DFT results

| crystal | symmetry | case | theory | result |
|---|---|---|---|---|
| cubic Cu₃AsS₄ | P-43m | +3% uniaxial strain along [001], other dimensions held | DFT-PBEsol | DOS within ~0.2 eV of E_F 0.358 states/eV per atom; energy difference ΔE with respect to the unstrained lattice 4.454 meV/atom; applied uniaxial stress (σ > 0 for tension) 3.160 GPa |
| rhombohedral NiZn₂Cu₄ | R3m | on the lattice of NiAg2Cu4 | DFT-PBEsol | DOS within ~0.2 eV of E_F 0.473 states/eV per atom |
| orthorhombic CaCuO₂ | Cmmm | +0.5% uniaxial strain along [001] | r2SCAN+D3(BJ) | DOS within ~0.2 eV of E_F 0.273 states/eV per atom |
| monoclinic AlCu₅ | P2/m | - | optB88-vdW+SOC | DOS within ~0.2 eV of E_F 0.271 states/eV per atom |
| Zr5FeZn4 | P4/mmm | - | DFT-r2SCAN | DOS within ~0.2 eV of E_F 0.426 states/eV per atom; degree of spin polarisation around E_F 10.89 %; maximum atom-resolved spin moment 1.808 Bohr magnetons; m_L (most magnetic element) 0.041 Bohr magnetons |
| tetragonal CrMnPt₆ | P4/mmm | -1% biaxial strain in the (110) plane | DFT-PBEsol | DOS within ~0.2 eV of E_F 1.105 states/eV per atom; degree of spin polarisation around E_F 50.54 %; maximum atom-resolved spin moment 3.693 Bohr magnetons; mean in-plane stress σ_∥ (positive = tensile) -4.301 GPa |
| TaNbW2 | Pmmm | +3% biaxial strain in the (001) plane | DFT-r2SCAN | DOS within ~0.2 eV of E_F 0.676 states/eV per atom; mean magnitude of the group velocity on the Fermi surface 6.663 10⁵ m/s; energy difference ΔE with respect to the unstrained lattice 25.46 meV/atom; mean in-plane stress σ_∥ (positive = tensile) 8.453 GPa |
| monoclinic Sr₂AuZn | P2₁/m | -1.5% biaxial strain in the (001) plane | DFT-r2SCAN | DOS within ~0.2 eV of E_F 0.681 states/eV per atom; energy difference ΔE with respect to the unstrained lattice 1.935 meV/atom; mean in-plane stress σ_∥ (positive = tensile) -0.713 GPa |
| tetragonal UNiP₂ | P4/nmm | +1.5% biaxial strain in the (001) plane | DFT (LDA) | DOS within ~0.2 eV of E_F 1.346 states/eV per atom; degree of spin polarisation around E_F 60.90 %; maximum atom-resolved spin moment 0.845 Bohr magnetons |
| triclinic CuClI | P-1 | +1.5% uniaxial strain along [100] | OFR2 | DOS within ~0.2 eV of E_F 0.585 states/eV per atom |
| orthorhombic SiZr₂N | Immm | - | DFT-PBEsol | DOS within ~0.2 eV of E_F 0.548 states/eV per atom; mean magnitude of the group velocity on the Fermi surface 3.573 10⁵ m/s |
| LaNiO3 | Imma | - | r2SCAN-L | DOS within ~0.2 eV of E_F 0.308 states/eV per atom |
| tetragonal PdAuIn | I4mm | -2.25% uniaxial strain along [001], other dimensions held | DFT (LDA) | DOS within ~0.2 eV of E_F 0.351 states/eV per atom; mean magnitude of the group velocity on the Fermi surface 10.59 10⁵ m/s |
| monoclinic V₃Si₄Ge₂ | C2 | - | DFT-PBEsol | DOS within ~0.2 eV of E_F 0.599 states/eV per atom |
| Sc2IrCoGa4 | Amm2 | +2% biaxial strain in the (001) plane, other dimensions held | DFT-PBEsol | DOS within ~0.2 eV of E_F 0.678 states/eV per atom; energy difference ΔE with respect to the unstrained lattice 10.64 meV/atom; mean in-plane stress σ_∥ (positive = tensile) 5.480 GPa |
| rhombohedral Co₂Ag₂Cu₃ | R3m | at 6 GPa | TM | DOS within ~0.2 eV of E_F 0.537 states/eV per atom; degree of spin polarisation around E_F -45.17 %; maximum atom-resolved spin moment 1.761 Bohr magnetons |